Calculated properties

We ran DFT-r2SCAN on titanium incorporated on the hafnium sublattice adjacent to yttrium incorporated on the hafnium sublattice (Ti_Hf–Y_Hf) in monoclinic HfO2 [No. 14] (minimum-energy configuration at every charge state) (remark: the pair may not be bound; the supercell may bias an open shell's anisotropy; not checked against measurements) and found that its lowest principal value of the elastic dipole (positive if it expands the crystal) (charge -3, Fermi level at the valence band top) is 9.6 eV, its middle principal value of the elastic dipole (positive if it expands the crystal) (charge -3, Fermi level at the valence band top) is 10.3 eV and its highest principal value of the elastic dipole (positive if it expands the crystal) (charge -3, Fermi level at the valence band top) is 23.9 eV.

When the bond-scission step SiH3N(C(CH3)(NCH(CH3)2))(CH(CH3)2)(ad) → H(ad) + SiH2N(C(CH3)(NCH(CH3)2))(CH(CH3)2)(ad) on the Si-terminated (111) facet of CoSi2 is calculated with r2SCAN+rVV10//rev-vdW-DF2 (remark: the same calculation in rev-vdW-DF2 missed its lab check; a lower, chelated state may have been missed), the activation barrier from the adsorbed reactant is 0.32 eV.

When the reaction CH2CH(O)CCH* + O* → CHCCH(CH)O* + OH* on Ir(100) is calculated with rev-vdW-DF2 (remark: not checked against measurements), the reaction energy (each species adsorbed separately) is -0.24 eV.

When the gas-phase abstraction Ru(cymene)(chd) + CH3 → Ru(cyclo[C(CH(CH3)2)CHCHC(CH2)CHCH])(chd) + CH4 (chd: 1,3-cyclohexadiene, cymene: p-cymene) is calculated with ωB97X-D3(BJ), the reaction entropy at 298 K and 1 bar is -7.0 J/(mol K) and the zero-point contribution to the reaction enthalpy is 3.8 kJ/mol.

We ran r2SCAN+rVV10 on the etch step (*N)2SiF2 + PF5(g) → (*N)SiF3 + *N(PF4) (PF5 breaking the Si-N back bond; once the site has reacted with 1 HF; the site also has a dative bond to *NH2) on β-Si3N4(0001) with 6.0 × 10¹⁴ NH2/cm² and 6.0 × 10¹⁴ NH/cm² (1.50 nm² surface cell) (remark: not checked against measurements) and found that its adsorption energy before reaction (negative if bound) is -0.21 eV and its reaction energy (from the separated reactants to the product) is 0.43 eV.

We ran PBE0-D3(BJ) on r2SCAN+rVV10 geometries on the reaction Mg-O + NH3 → Mg-NH2 + H-O of one molecule with one Mg-O bond in amorphous CaMgSi2O6 (mean over 3 typical bonds) (remark: the same calculation in r2SCAN+rVV10 missed its lab check on reaction energies; a learned potential made the glass; the search is unsure in glasses with a metal; many such bonds gave no path; at some sites the attacked bond doesn't fully break; at some sites the product is barely a minimum) and found that its reaction energy (from the free gas and the empty glass, negative if favourable) is 1.58 eV.

We ran r2SCAN on HSE06 geometries on rhodium incorporated on the gallium sublattice (Rh_Ga) in InGaZnO4 [No. 10] (Ga and Zn ordered in rows, charge 0, spin 1, about Cs symmetry, nucleus: Rh with 5 O at 2.01 to 2.05 Å, part of the defect and with the most spin) (remark: transition-metal guests' couplings missed their lab check; the orbital term is left out, and may be large) and found that its isotropic ¹⁰³Rh hyperfine coupling a is 61.6 MHz and its axial ¹⁰³Rh hyperfine coupling b (A∥ = a + 2b) is 21.9 MHz.

We ran DFT-HSE06 on Ge on Al's site next to Si on Al's site in α-Al2O3 [R-3c] (in its lowest form at each charge) (remark: not checked against measurements) and found that its change in formation energy at a hydrostatic volume change of -1.5% (charge 0) is 206 meV, its change in formation energy at a hydrostatic volume change of +1.5% (charge 0) is -204 meV, its change in formation energy at -2% biaxial strain in the (001) plane (charge 0) is 506 meV, its change in formation energy at +2% biaxial strain in the (001) plane (charge 0) is -528 meV, its change in formation energy at -1% strain under uniaxial stress along [100] in the most favourable orientation (charge 0) is 87 meV and its change in formation energy at +1% strain under uniaxial stress along [100] in the most favourable orientation (charge 0) is -97 meV.

We ran LAK on r2SCAN geometries on a Ga atom (bonded to 4 O; 3.24 Å from the defect) at interstitial H (charge -1; as a hydroxyl; nearest metals Ga at 2.5 Å, In at 2.7 Å, In at 2.8 Å, In at 3.2 Å and Ga at 3.2 Å) in amorphous In-Ga-Zn oxide (In:Ga:Zn = 1:4:1) (remark: such values missed their lab check; a learned potential made the glass; metals trap two of the electrons, and in HSE06 such forms are almost never as stable as charge +1) and found that its quadrupole coupling C_Q of ⁷¹Ga is 22.2 MHz.

When an O vacancy near the interface of m-ZrO2(001) on a-SiO2 (d = 5.9 Å from interface 2 into the monoclinic ZrO2 layer, site with 3 Zr nearest neighbours) is calculated with DFT-HSE06 (remark: one site in one model; this method missed its lab check), the transition level above valence band of monoclinic ZrO2 (-1/-2) is 5.21 eV, the transition level below conduction band of monoclinic ZrO2 (-1/-2) is 0.00 eV, the transition level above valence band of amorphous SiO2 (-1/-2) is 5.81 eV and the transition level below conduction band of amorphous SiO2 (-1/-2) is 1.66 eV.

When nitrogen on the oxygen site near the interface of a-SiO2 on a-InGaZnO4 (a-InGaZnO4 side, 1.3 Å from interface 1, local coordination 1 Ga + 2 In) is calculated with HISS (remark: one site in one model; includes a wider rearrangement of the stack; not converged with the cell's size; the same calculation in HSE06 missed its lab check), the effective correlation energy U (charge +2) is -0.10 eV and the effective correlation energy U (charge +1) is -0.96 eV.

We ran rev-vdW-DF2//r2SCAN+rVV10 on the reaction O(surface) + F2(g) → 2 F(surface) + 1/2 O2(g) on rearranged form of fluorinated β-Ga2O3(010), with terminal F and bridging F, after replacing 2.2 O per nm² by 2 F each (1.37 nm² cell) (remark: not checked against measurements; a rebuilt layer, which a real surface needn't reach) and found that its mean reaction energy (from zero up to this coverage) is -3.82 eV.

We ran rev-vdW-DF2 on the surface reaction cyclo[CH2CH2CH2CH2CH2CH2CH2CH2]ad → cyclo[CH2CH2CH2CH2CH2CH2CH2CH]ad + Had on Al/Cu-terminated θ-CuAl2(101) and found that its C-H distance in the transition state (breaking bond) is 1.76 Å, its magnitude of the transition state's imaginary frequency (rigid slab) is 817 cm-1, its net Bader charge on the adsorbate in the transition state is -0.63 e and its zero-point correction to the forward barrier is -0.20 eV.

We ran DFT-HSE06 on a Si vacancy near the interface of HfO2/SiO2 on Si0.75Ge0.25(001) pseudomorphically strained to Si (at 7.3 Å into Si0.75Ge0.25 off interface 4, the Si0.75Ge0.25 (001) lower face bordering SiO2, with bonds to 1 Ge and 3 Si) (remark: one site in one model; a nearby site is lower; a lower state of another sort isn't counted; includes a wider rearrangement of the stack; not converged with the cell's size; this method missed its lab check) and found that its effective correlation energy U (charge -1) is 0.25 eV.

We ran DFT-r2SCAN on substitutional Si on the In site at the In core of a Lomer dislocation in InP [No. 216] (Burgers vector 1/2⟨110⟩, line along ⟨110⟩, glide plane (001), core structure: 5/7 ring, one defect per 16.7 Å of line) (remark: the crystal between the cell's cores is strongly sheared) and found that its distance from Si to its nearest atom (in the bulk, charge +1) is 2.31 Å and its Löwdin charge of Si (in the bulk, charge +1) is 0.48 e.

When sodium incorporated on the magnesium sublattice adjacent to sodium incorporated on the magnesium sublattice (Na_Mg–Na_Mg) in MgO (minimum-energy configuration at every charge state) is calculated with HSEsol (remark: the supercell may bias an open shell's anisotropy; not checked against measurements), the slope of the formation energy with tensile biaxial strain in the (001) plane (charge 0, minimum over orientations) is -176 meV/%, the slope of the formation energy with tensile biaxial strain in the (001) plane (charge 0, maximum over orientations) is -144 meV/%, the slope of the formation energy with tensile strain under uniaxial stress along [110] (charge 0, minimum over orientations) is -123 meV/% and the slope of the formation energy with tensile strain under uniaxial stress along [110] (charge 0, maximum over orientations) is -12 meV/%.

We ran RPBE on rescaled PBEsol geometries on the Co solute atom at the (0001) surface of Ru [No. 194] (unreconstructed vicinal (01-19) surface, alternating A and B steps, mean terrace width 10.5 Å, Co substituting for a surface Ru atom at the foot of the close-packed B step (triangular microfacet), one Co per 8.1 Å of step length) and found that its magnetic moment of Co is 1.2 μB.

We ran r2SCAN+rVV10 on the band of the bend of SH bonded to Mo (one mode per cell) at the reacting site after the step O-MoOCl3* + H2S → O-MoOCl2(SH)* + HCl (earlier: MoOCl4 binds at O-H and loses Cl as HCl) on α-cristobalite SiO2(101) with 4.9 single silanols per nm² (1.6 nm² cell) (remark: such values missed their lab check in r2SCAN+rVV10; the product may have lower forms; less sure, as it couples to atoms that were held) and found that its harmonic wavenumber is 764 cm-1 and its harmonic wavenumber with D in place of H is 549 cm-1.

When the reaction Si-Si + HBr → Si-Br + H-Si of one molecule with one Si-Si bond in a-SiC:H (42 at.% H, Si40C44H60) (for the bond with the lowest-energy transition state found) is calculated with PBE0-D3(BJ) on r2SCAN+rVV10 geometries (remark: barely checked against measurements; the glass is a bond-switching model; probably about 0.2 eV too low, to judge by coupled cluster on molecules), the activation barrier (from the molecule's lowest state beside the bond) is 1.03 eV.

We ran PBEsol + harmonic transition-state theory on rescaled r2SCAN geometries and vibrations on N_i diffusion in Ta2AlC [No. 194] ([001] direction, where diffusivity is lowest) (remark: not checked against measurements; one saddle of the network is mostly a move of host atoms, with an assumed prefactor) and found that its log10 of the diffusivity in m²/s (100 °C) is -89.1, its log10 of the diffusivity in m²/s (400 °C) is -51.7, its log10 of the diffusivity in m²/s (800 °C) is -34.3, its activation energy of diffusion (Arrhenius slope at 400 °C) is 6.22 eV and its log10 of the diffusion prefactor D0 in m²/s (400 °C) is -5.1.

We ran optB88-vdW//rev-vdW-DF2 on the reaction Rh(EtCp)(chd)* → Rh(chd)* + (EtCp)* on Rh(111) precovered with 7.6 O per nm² (1.57 nm² cell, chd: 1,3-cyclohexadiene) (remark: the same calculation in rev-vdW-DF2 missed its lab check on clean surfaces' barriers; the layer has a lower arrangement that the search missed; counts from the reactant's rearranged layer; the top may be too high, as its layer is in a higher form than the reactant's; the search may have missed a lower arrangement of the layer; the clean surface's value is doubtful; DFT didn't follow the whole path; it binds differently on the clean surface) and found that its energy of the transition state less that on the clean surface, both relative to the gas is 0.82 eV.

When one impact of a neutral 50 eV Kr atom on bare Si(100) p(2x2) slab with tilted dimers (at normal incidence, aiming point 0.1 Å from the highest Si atom, line of incidence 0.10 Å from surface Si and 1.82 Å from Si at a depth of 1.4 Å, substrate at 0 K) is calculated with r2SCAN molecular dynamics (remark: one trajectory, not a mean), the closest approach of the projectile to any Si atom is 1.59 Å and the greatest recoil energy of any of the slab's Si atoms is 30.85 eV.

When Ir on In's site in bixbyite In2O3 [Ia-3] (on the In site with 6 O neighbours at a mean 2.18 Å, net spin 3 μB at charge +3 and 2 μB at charge +2) is calculated with DFT-r2SCAN (remark: one charge would lose its carrier to a band; the host also self-traps holes; such barriers missed their lab check, and real ones can be far lower), the classical capture barrier from the configuration-coordinate curves (hole capture at charge +2) is 0.15 eV and the Marcus capture barrier (hole capture at charge +2) is 0.15 eV.

When gaseous Ge(OH)(OiPr) (name: hydroxo(isopropoxo)germanium) is calculated with binary-encounter-Bethe (BEB) theory on G0W0 levels//ωB97X-D3(BJ) (remark: not checked against measurements), the total electron-impact ionization cross section at 10 eV is 0.0108 Å², the total electron-impact ionization cross section at 12 eV is 0.413 Å², the total electron-impact ionization cross section at 15 eV is 1.90 Å², the total electron-impact ionization cross section at 20 eV is 5.32 Å², the total electron-impact ionization cross section at 30 eV is 10.4 Å² and the total electron-impact ionization cross section at 50 eV is 14.6 Å².